DFT results

Compound & Symmetry & System & Method & Remark & Result \\
\hline
tetragonal intermetallic VAu7 & I4/mmm & at the lattice parameters of VPd7 & PBEsol+DMFT & - & long-time d-shell moment in the paramagnet (maximum over sites) 2.617 μB; largest instantaneous d-shell magnetic moment 2.989 μB \\
Pt3Ni3Zn2 & Pmmm & - & PBEsol+DMFT & - & long-time d-shell moment in the paramagnet (maximum over sites) 0.367 μB; largest instantaneous d-shell magnetic moment 1.027 μB; quasiparticle mass enhancement 1.985 \\
tetragonal Tl2Cu2CaBa2O8 & I4/mmm & +0.8% [100] uniaxial strain & PBEsol+DMFT & - & long-time d-shell moment in the paramagnet (maximum over sites) 0.134 μB; largest instantaneous d-shell magnetic moment 0.728 μB; quasiparticle mass enhancement 1.445 \\
monoclinic intermetallic La4CoBi2 & P2_1/m & - & PBEsol+DMFT & - & long-time d-shell moment in the paramagnet (maximum over sites) 0.057 μB; largest instantaneous d-shell magnetic moment 1.400 μB; quasiparticle mass enhancement 1.033 \\
tetragonal intermetallic HfMn2Al5 & I4/mmm & - & PBEsol+DMFT & - & long-time d-shell moment in the paramagnet (maximum over sites) 2.240 μB; largest instantaneous d-shell magnetic moment 2.744 μB \\
orthorhombic CuPdPTe2 & Cmc2_1 & - & PBEsol+DMFT & - & long-time d-shell moment in the paramagnet (maximum over sites) 0.030 μB; largest instantaneous d-shell magnetic moment 0.859 μB; quasiparticle mass enhancement 1.013 \\
CdI2-type vanadium ditelluride & - & -1.5% biaxial strain parallel to (0001) & PBEsol+DMFT & - & long-time d-shell moment in the paramagnet (maximum over sites) 0.879 μB; largest instantaneous d-shell magnetic moment 2.102 μB; quasiparticle mass enhancement 1.822 \\
monoclinic intermetallic MnCo2Pt4Ni & P2/m & - & PBEsol+DMFT & - & long-time d-shell moment in the paramagnet (maximum over sites) 3.670 μB; largest instantaneous d-shell magnetic moment 3.820 μB \\
VCo5Cu2 & I4/mmm & - & PBEsol+DMFT & - & long-time d-shell moment in the paramagnet (maximum over sites) 0.481 μB; largest instantaneous d-shell magnetic moment 1.851 μB; quasiparticle mass enhancement 1.708 \\
CrB-type vanadium monoboride & - & - & PBEsol+DMFT & - & long-time d-shell moment in the paramagnet (maximum over sites) 0.070 μB; largest instantaneous d-shell magnetic moment 1.762 μB; quasiparticle mass enhancement 1.174 \\
Fe3Pd3Pt2 & Pmmm & - & PBEsol+DMFT & - & long-time d-shell moment in the paramagnet (maximum over sites) 2.844 μB; largest instantaneous d-shell magnetic moment 2.978 μB \\
hexagonal MnFe6Ge6 (manganese iron germanide) & P6/mmm & - & PBEsol+DMFT & - & long-time d-shell moment in the paramagnet (maximum over sites) 3.650 μB; largest instantaneous d-shell magnetic moment 3.774 μB \\
tetragonal intermetallic Fe4NiGa5 & P4/mmm & - & PBEsol+DMFT & - & long-time d-shell moment in the paramagnet (maximum over sites) 0.812 μB; largest instantaneous d-shell magnetic moment 1.858 μB; quasiparticle mass enhancement 1.838 \\
CoNi4 & I4/m & - & PBEsol+DMFT & - & long-time d-shell moment in the paramagnet (maximum over sites) 1.255 μB; largest instantaneous d-shell magnetic moment 1.742 μB; quasiparticle mass enhancement 2.586 \\
Ru3RhCo3 & R3m & - & PBEsol+DMFT & - & long-time d-shell moment in the paramagnet (maximum over sites) 0.659 μB; largest instantaneous d-shell magnetic moment 1.621 μB; quasiparticle mass enhancement 1.683 \\
rhombohedral TlCrF6 (thallium chromium fluoride) & R-3 & -0.75% biaxial strain parallel to (0001) & PBEsol+DMFT & - & long-time d-shell moment in the paramagnet (maximum over sites) 2.927 μB; largest instantaneous d-shell magnetic moment 3.018 μB \\
tetragonal HfW2CrN2 (hafnium tungsten chromium nitride) & P4mm & - & PBEsol+DMFT & - & long-time d-shell moment in the paramagnet (maximum over sites) 0.073 μB; largest instantaneous d-shell magnetic moment 1.807 μB; quasiparticle mass enhancement 1.037 \\
orthorhombic intermetallic Y4Co3Zn & Pmm2 & +1% biaxial strain parallel to (010) & PBEsol+DMFT & - & long-time d-shell moment in the paramagnet (maximum over sites) 0.354 μB; largest instantaneous d-shell magnetic moment 1.467 μB; quasiparticle mass enhancement 1.341 \\
orthorhombic HfCr2N (hafnium chromium nitride) & Cmmm & - & PBEsol+DMFT & - & long-time d-shell moment in the paramagnet (maximum over sites) 0.547 μB; largest instantaneous d-shell magnetic moment 2.127 μB; quasiparticle mass enhancement 1.506 \\
tetragonal intermetallic NiCo6In & P4/mmm & at the lattice parameters of NiCo6Al & PBEsol+DMFT & - & long-time d-shell moment in the paramagnet (maximum over sites) 0.633 μB; largest instantaneous d-shell magnetic moment 1.556 μB; quasiparticle mass enhancement 2.009 \\
rhombohedral intermetallic WMo2Co & R-3m & - & PBEsol+DMFT & - & long-time d-shell moment in the paramagnet (maximum over sites) 0.590 μB; largest instantaneous d-shell magnetic moment 1.769 μB; quasiparticle mass enhancement 1.507 \\
Ti3V2N4 & C2/m & at 4 GPa & PBEsol+DMFT & - & long-time d-shell moment in the paramagnet (maximum over sites) 0.109 μB; largest instantaneous d-shell magnetic moment 1.800 μB; quasiparticle mass enhancement 1.230 \\
monoclinic Mn3AsCl2Br & Pm & at the lattice parameters of Cd3AsCl2Br & PBEsol+DMFT & - & long-time d-shell moment in the paramagnet (maximum over sites) 4.867 μB; largest instantaneous d-shell magnetic moment 4.881 μB \\
rhombohedral C6H18Cr2N12 & R-3 & pressure: 2 GPa & PBEsol+DMFT & - & long-time d-shell moment in the paramagnet (maximum over sites) 3.099 μB; largest instantaneous d-shell magnetic moment 3.260 μB \\
trigonal Co2NiO3 (cobalt nickel oxide) & P-3m1 & - & PBEsol+DMFT & not the ground state & long-time d-shell moment in the paramagnet (maximum over sites) 2.852 μB; largest instantaneous d-shell magnetic moment 2.878 μB \\
tetragonal intermetallic ZrTa2Fe3 & P4/mmm & - & PBEsol+DMFT & - & long-time d-shell moment in the paramagnet (maximum over sites) 0.633 μB; largest instantaneous d-shell magnetic moment 1.793 μB; quasiparticle mass enhancement 1.835 \\
tetragonal intermetallic Pt4NiCu5 & P4/mmm & +1% biaxial strain parallel to (001) & PBEsol+DMFT & - & long-time d-shell moment in the paramagnet (maximum over sites) 0.466 μB; largest instantaneous d-shell magnetic moment 1.007 μB; quasiparticle mass enhancement 1.212 \\
tetragonal Ba2RuZnN (barium ruthenium zinc nitride) & P4/mmm & - & PBEsol+DMFT & - & long-time d-shell moment in the paramagnet (maximum over sites) 0.036 μB; largest instantaneous d-shell magnetic moment 1.468 μB; quasiparticle mass enhancement 1.077 \\
tetragonal intermetallic MnCo2In3 & P4/mmm & - & PBEsol+DMFT & - & long-time d-shell moment in the paramagnet (maximum over sites) 3.149 μB; largest instantaneous d-shell magnetic moment 3.373 μB \\
ZnNi5 & Cmmm & -3% uniaxial strain along [100] & PBEsol+DMFT & - & long-time d-shell moment in the paramagnet (maximum over sites) 0.252 μB; largest instantaneous d-shell magnetic moment 1.013 μB; quasiparticle mass enhancement 2.033 \\
tetragonal Ta4Fe5Ge (tantalum iron germanide) & P4/mmm & at the lattice parameters of V4Fe5Ge & PBEsol+DMFT & - & long-time d-shell moment in the paramagnet (maximum over sites) 0.758 μB; largest instantaneous d-shell magnetic moment 1.793 μB; quasiparticle mass enhancement 1.924 \\
tetragonal intermetallic Os2Rh5Cu & I4/mmm & - & PBEsol+DMFT & - & long-time d-shell moment in the paramagnet (maximum over sites) 0.100 μB; largest instantaneous d-shell magnetic moment 1.296 μB; quasiparticle mass enhancement 1.091 \\